surface-hydroxylated m-HfO₂(001) (7.6 OH_br/nm²), surface Hf atom (bonded to 6 O, and to O of the adsorbate; 1.1 Å below the adsorbate-free surface's top heavy atom) beside the adsorbed product of the step O-H* + Ti(OiPr)4 → O-Ti(OiPr)3* + iPrOH, areal coverage of 0.95 per square nanometer
functional: HSE06 ΔSCF on r²SCAN+rVV10 geometries
remark: its lab check passed, but had no case like this; the product may have lower forms; less sure for a transition metal in a compound
Hf 4f7/2 binding energy shift relative to the substrate peak: -0.12 eV